Simulation summary

- CH3CH2OH(ads) → CH3CH2O(ads) + H(ads) on acetylacetonate-covered Mo(110) (2.3 ligands/nm²), 1.75 nm² cell, acac: acetylacetonate: RPBE//rev-vdW-DF2 (remark: the layer has a lower arrangement that the search missed; the barrier may be too high, as the path starts above the reactants' lowest state; the clean surface's cell may differ in width) TS energy shift, covered minus clean surface, gas-referenced 0.79 eV
- gas-phase oxidative addition Pt(CH3)2(cod) + HBr → PtH(CH3)2(cod)Br, cod: 1,5-cyclooctadiene: PW6B95-D3(BJ)//ωB97X-D3(BJ) (remark: the same calculation in ωB97M-V missed its lab check on activation energies) activation enthalpy at 298 K relative to the separated reactants on the singlet surface 67.8 kJ/mol
- amorphous Ga-Zn oxide (Ga:Zn = 1:1), O atom (bonded to 2 Ga and 1 Zn; to 2 Ga and 2 Zn without the defect; 3.40 Å from the defect) at interstitial H (charge -1; as H on metal; nearest metals Zn at 1.6 Å, Zn at 2.2 Å, Zn at 2.4 Å, Zn at 2.8 Å and Ga at 2.8 Å): HSE06 on r2SCAN geometries (remark: such values missed their lab check; a learned potential made the glass; usually not the lowest form at this charge; includes a lasting rearrangement of the glass) ¹⁷O QCC (C_Q) 4.59 MHz
- PtAl2 (Fm-3m), Mn migration by the vacancy mechanism, on Al's site, paired with a vacancy of Al: r²SCAN (remark: not checked against measurements; activation energies built on it missed their lab check) migration barrier in all three dimensions 1.03 eV, energy of the highest solute–vacancy exchange transition state above the lowest-energy solute–vacancy pair 0.71 eV
- hexagonal ZnO (P63mc) with Mn substituting for 6.25% of the Zn atoms (2.6×10²¹ cm⁻³), periodic array of neutral dopants, at the undoped r2SCAN lattice, no spin-orbit coupling: LAK on r2SCAN geometries (remark: not checked against measurements) total moment μ_tot per dopant 5 μ_B, local spin moment m_Mn 4.42 μ_B, magnetic moment μ_NN on the neighbors of Mn 0.25 μ_B
- bare monoclinic-phase HfO2 (-111) substrate, Ge atom (in Cl3Ge; bonded to 3 Cl, and to O of the surface) of reacted GeCl4 (split into Cl3Ge (on Hf and O) and Cl (on Hf)), coverage 0.76 per nm²: r2SCAN ΔSCF on r2SCAN+rVV10 geometries (remark: not checked against measurements; a 3p hole stands in for the 3d one; other products may be lower) Ge 3d5/2 CLS in the initial-state approximation, relative to Ge bonded to 4 Cl in an isolated GeCl4 molecule 0.04 eV
- α-cristobalite SiO2(101) surface with 4.9 single silanol groups per nm², band of the torsion of OH bonded to Si (mixed with the C-O stretch of O bonded to Al and C; Al-O stretch of O bonded to Al and C; the higher in wavenumber of 2 such; one mode per cell) at the reacting site after the step O-SiMe3* + AlMe2(OiPr) → O-AlMe(OiPr)* + SiMe4 (earlier: SiMe3(NMe2) binds at O-H and loses NMe2 as HNMe2), 1.6 nm² cell: rev-vdW-DF2 (remark: not checked against measurements; the product may have lower forms) IR intensity per cell from the dynamic dipole normal to the surface 80 km/mol
- HfZrO4 (Pc), Co on Hf's site, polar orthorhombic phase, Hf and Zr in alternate (001) planes, charge -1, spin 2, about C1 symmetry, nucleus: O with 1 Co at 2.01 Å, 1 Hf at 2.02 Å and 1 Zr at 2.13 Å, 2.01 Å from the atom with the most spin: HSE a_iso(¹⁷O) -15.0 MHz, axial component of the ¹⁷O hyperfine tensor, (A∥ − A_iso)/2 -4.12 MHz, e²qQ/h for ¹⁷O -2.18 MHz, quadrupole asymmetry parameter 0.78, Voronoi atomic spin population ρ 0.120 electrons, s contribution to the site's PAW-sphere spin magnetisation 0.008 electrons
- reaction TiCpCl3* + H* → TiCl3* + CpH* on Si/Ti-terminated C54-TiSi2(131) (axes a < b < c): r2SCAN+rVV10//rev-vdW-DF2 (remark: this method puts whole depositions too far uphill) reaction energy for separately adsorbed reactants and products -0.80 eV
- perovskite-type SrTiO3/BaZrO3 superlattice with (111) interfaces, 2 and 2 cation planes in turn, stress-free, space group P1: r2SCAN+rVV10 (remark: not checked against measurements) average length of the bonds to strontium 2.810 Å, shortest Sr–X bond (X = any bonded atom) 2.695 Å, Sr-site ECoN 11.3, maximum Sr displacement from the ideal position 0.14 Å, average length of the bonds to barium 2.878 Å, shortest Ba–X bond (X = any bonded atom) 2.771 Å
- zinc-blende indium phosphide, Tc_In defect, net spin 2 μB at charge +2 and 1 μB at charge +1: HISS configuration-coordinate difference ΔQ between the q = +2 and q = +1 equilibrium geometries 1.53 amu^½ Å, largest single-atom relaxation between charge states +2 and +1 0.04 Å
- ZnO (P63mc), wurtzite structure, in uniaxial strain normal to (11-20), lateral lattice held: r²SCAN (remark: past the first instability in r2SCAN) stored elastic energy at 21% elongation 268.4 meV atom⁻¹, stored elastic energy at 24% elongation 329.5 meV atom⁻¹, stored elastic energy at 27% elongation 390.2 meV atom⁻¹
- additional O atom in a-Ni60Nb40, in one cell, at the most stable site, with nearby atoms Nb 2.07, Nb 2.07, Nb 2.10, Nb 2.27, Nb 2.45 Å away: r²SCAN (remark: a learned potential made the glass) O vibrational frequency (frozen host, lowest of three modes) 252 cm-1, ν_2 of O (fixed host, ν_1 ≤ ν_2 ≤ ν_3) 428 cm-1, oxygen vibrational wavenumber in the fixed host (highest of three modes) 575 cm-1
- adsorbate-free Ru(0001), band of the Mo-F stretch of F bonded to Mo and Ru (the higher in wavenumber of 2 such; one mode per cell) at the reacting site after the step MoF6 → MoF5* + F*, 1.0 nm² cell: rev-vdW-DF2 (remark: the product may have lower forms) average length of the bonds undergoing the stretching vibration 1.993 Å
- OH-functionalized Si(100)-(2×1) with one OH/H pair on each dimer, identically oriented throughout the row, reaction O-H* + Zr(NMe2)4 → O-Zr(NMe2)3* + HNMe2 (first ligand exchange), 1.18 nm² cell: rev-vdW-DF2//r2SCAN+rVV10 (remark: not checked against measurements) reactant adsorption energy (negative if bound) -1.26 eV
- amorphous In-Zn oxide (In:Zn = 2:1), O atom (bonded to 2 In and 1 Zn; to 3 In and 1 Zn without the defect; 1.60 Å from the defect) at an O vacancy (charge +2; the missing O was bonded to 3 In and 1 Zn; nearest metals In at 2.3 Å, In at 2.5 Å, In at 2.6 Å, In at 2.8 Å and Zn at 2.9 Å): r²SCAN (remark: such values missed their lab check; a learned potential made the glass; includes a lasting rearrangement of the glass) ¹⁷O QCC (C_Q) -4.68 MHz, η (EFG) 0.70